Computed values

According to r²SCAN+rVV10, monoclinic Rb3BiPu3Se8 in C2/m has a shortest Pu–Se bond length of 2.87 Å, a shortest Bi–Se bond length of 2.94 Å and a shortest Rb–Se bond length of 3.39 Å.
At the r2SCAN level, monoclinic Sc3MgN in Cm shows a μ0M of 0.16 T and a spin polarisation at the Fermi level of 0.0 %.